- Cd4Hg3S6Se [P1, No. 1], Sb incorporated on the S sublattice (site 6 of 6), 1 of 12 replaced: r²SCANh (remark: doubtful) total spin moment per cell 0.500 μB, maximum local spin moment 0.169 μB
- Ca2SnS4 [Pbam, No. 55], neutral missing Ca atom, simulation box of 28 atoms: TM total spin moment per cell 1.999 μB, maximum local spin moment 0.168 μB